{"formula": "Y4PdAl12", "sg": "Im-3m", "xc": "r²SCAN", "formation energy from the elements [eV per atom]": -0.56}
{"formula": "RhFeSr2O6", "sg": "R-3", "xc": "r2SCAN+U", "color coordinate L*": 50, "a*": 5, "yellowness (b*)": 0.00, "CIE 1976 a,b chroma": 5}
{"formula": "BaSrAg2O4", "sg": "I4/mmm", "xc": "r²SCAN", "Ag 4d partial density of states at the Fermi level per eV per Ag atom": 0.21, "Ba 5d partial density of states at the Fermi level per eV per Ba atom": 0.006, "Sr 4d partial density of states at the Fermi level per eV per Sr atom": 0.007, "O 2p partial density of states at the Fermi level per eV per O atom": 0.15}
{"formula": "Ba2Au4Sn3Ge", "sg": "P-4m2", "xc": "r²SCAN", "volume [Å3/atom]": 25.6}
{"formula": "FeCr2SeS3", "sg": "Cm", "xc": "r²SCAN", "density ρ [g/cc]": 4.51}
{"formula": "SnGa3In3", "sg": "P6_3/m", "xc": "r²SCAN", "calculated electronic band gap [eV]": 0.00}
{"formula": "Y3CeTl3Se8", "sg": "R-3m", "xc": "r2SCAN+rVV10", "Tl 6s PDOS per atom integrated over occupied states": 1.9, "occupied Tl 6s band centre relative to the VBM [eV]": -4.61, "Tl 6p PDOS per atom integrated over occupied states": 0.9, "Ce 5d PDOS per atom integrated over occupied states": 2.1, "Ce 4f PDOS per atom integrated over occupied states": 1.0, "occupied Ce 4f band centre relative to the VBM [eV]": -1.34}
{"formula": "Na2CoSe2O8", "sg": "P-1", "xc": "r2SCAN+U", "NN Se–O separation [Å]": 1.63, "NN Co–O separation [Å]": 2.03, "NN Na–O separation [Å]": 2.33}
{"formula": "In4Y2La5", "sg": "P2/m", "xc": "r²SCAN", "average La Bader charge [e]": 0.80, "average Y Bader charge [e]": 1.23, "average In Bader charge [e]": -1.61}
{"formula": "LaYAs", "sg": "I4/mmm", "xc": "r2SCAN+rVV10", "magnetization M [Bohr magnetons per atom]": 0.16}
{"formula": "Zn4Au2Cu", "sg": "R-3m", "xc": "r²SCAN", "bulk elastic modulus [GPa]": 115}
{"formula": "PtIrRhMn", "sg": "Pmmm", "xc": "r²SCAN", "logarithmic derivative of the magnetic moment with respect to volume": 0.67, "bulk modulus B [GPa]": 245}
{"formula": "ZnFeMnN", "sg": "R3m", "xc": "r²SCAN", "volume [Å3/atom]": 11.5}
{"formula": "CuY3Se6", "sg": "P2_1/m", "xc": "r²SCAN", "average QTAIM atomic volume of Y [Å3]": 15.1, "average QTAIM atomic volume of Cu [Å3]": 13.6, "average QTAIM atomic volume of Se [Å3]": 28.9}
{"formula": "Zn7Sr2F18", "sg": "P-1", "xc": "r²SCAN", "NN Zn–F separation [Å]": 1.94, "NN Sr–F separation [Å]": 2.56}
{"formula": "Y7SbP5", "sg": "Cmcm", "xc": "r2SCAN+rVV10", "zz component of the Sb electric-field-gradient tensor in its principal axis system [×10²¹ V/m²]": -11.5, "asymmetry parameter η of the Sb EFG tensor": 0.77, "magnitude of the Sb quadrupole coupling constant [MHz]": 151, "maximum antimony nuclear quadrupole resonance (NQR) frequency [MHz]": 41.6}
{"formula": "In2Ba3Sb4", "sg": "Pnnm", "xc": "r2SCAN+rVV10", "G [GPa]": 18.9, "Young's modulus of elasticity [GPa]": 47.5, "Poisson ratio": 0.26, "density ρ [g/cc]": 5.52, "bulk modulus B [GPa]": 30.7, "universal anisotropy": 0.89}
{"formula": "UY2Rb3S6", "sg": "C2/m", "xc": "r2SCAN+rVV10", "electron effective mass along a [m_e]": 0.40, "electron effective mass along b [m_e]": 0.41, "electron effective mass perpendicular to the ab plane [m_e]": 0.67}
{"formula": "Cu3Nd3Sb4", "sg": "I-43d", "xc": "r²SCAN", "remark": "4f levels left out", "rate of change of the band gap with pressure [meV/GPa]": -1.3, "calculated band gap volume deformation potential [eV]": 0.10, "calculated volume deformation potential of the minimum direct band gap [eV]": -0.75, "bulk modulus B [GPa]": 78.2}
{"formula": "CrCs2BrCl5", "sg": "Fmm2", "xc": "r2SCAN+U+rVV10", "NN Cr–Cl separation [Å]": 2.27, "NN Cr–Br separation [Å]": 2.62, "NN Cs–Cl separation [Å]": 3.45}
{"formula": "GaFe3La3", "sg": "Cmcm", "xc": "r²SCAN", "zz component of the Ga electric-field-gradient tensor in its principal axis system [×10²¹ V/m²]": 5.39, "asymmetry parameter η of the Ga EFG tensor": 0.53, "magnitude of the Ga quadrupole coupling constant [MHz]": 22.3, "maximum gallium nuclear quadrupole resonance (NQR) frequency [MHz]": 11.7}
{"formula": "InRh3O6", "sg": "Cmmm", "xc": "r²SCAN", "volume [Å3/atom]": 11.3}
{"formula": "hexagonal elpasolite Cs2NaAlF6", "sg": "R-3m", "xc": "r2SCAN + SOC", "r2SCAN band gap with spin-orbit coupling [eV]": 7.97}
{"formula": "Bi4SnIn3", "sg": "C2/m", "xc": "r2SCAN+rVV10", "density of states at the Fermi energy [per eV per atom]": 0.47}
{"formula": "MnNi2InN", "sg": "P4/mmm", "xc": "r²SCAN", "Mn 3d partial density of states at the Fermi level per eV per Mn atom": 0.71, "Ni 3d partial density of states at the Fermi level per eV per Ni atom": 0.47, "In 5s partial density of states at the Fermi level per eV per In atom": 0.12, "In 5p partial density of states at the Fermi level per eV per In atom": 0.20, "N 2p partial density of states at the Fermi level per eV per N atom": 0.16}
{"formula": "Ga2Zr5Se2", "sg": "Cmce", "xc": "r²SCAN", "shortest Ga–Ga bond length [Å]": 2.59, "NN Zr–Se separation [Å]": 2.76, "NN Zr–Ga separation [Å]": 2.80}
{"formula": "Al2AuPtTi2", "sg": "P-6m2", "xc": "r²SCAN", "bulk elastic modulus [GPa]": 156}
{"formula": "NpAgTlS3", "sg": "Cmcm", "xc": "r2SCAN shifted to the HSE06 gap", "RI at 589 nm (along a)": 3.10, "refractive index nb at 589 nm": 2.86, "refractive index at 589 nm for light polarized along c": 3.24}
{"formula": "In2Mg2Ba", "sg": "P4/nmm", "xc": "r²SCAN", "color coordinate L*": 76, "a*": 2, "yellowness (b*)": -5, "CIE 1976 a,b chroma": 5}
{"formula": "Sc8Ge3AsTe4", "sg": "R-3m", "xc": "r²SCAN", "NN Sc–Ge separation [Å]": 2.72, "NN Sc–As separation [Å]": 2.75, "NN Sc–Te separation [Å]": 2.98}
{"formula": "Al2Ni9Ti", "sg": "P4/mmm", "xc": "r²SCAN", "absorption cross section per particle volume (C_abs/V) for a small sphere immersed in water, 400 to 700 nm [μm²/μm³]": 12, "absorption cross section per particle volume (C_abs/V) for a small sphere immersed in water, 700 to 1350 nm [μm²/μm³]": 2.4}
{"formula": "VCaSeO6", "sg": "P-31c", "xc": "HSE06", "max abs(m) in V atomic spheres [μB]": 0.77}